DFT results

reaction Ir(EtCp)(chd)(g) + 3/2 HCHO(g) → Ir(s) + C6H6(g) + 7/2 C2H4(g) + 3/2 CO(g), chd: 1,3-cyclohexadiene by r2SCAN+rVV10//rev-vdW-DF2 (remark: this method missed its lab check, putting depositions too far uphill) -> reaction energy without zero-point or thermal corrections 1.22 eV, reaction free energy at 200 °C with each gas at 1 bar -1.78 eV, reaction free energy at 300 °C with each gas at 1 bar -2.35 eV, reaction free energy at 400 °C with each gas at 1 bar -2.92 eV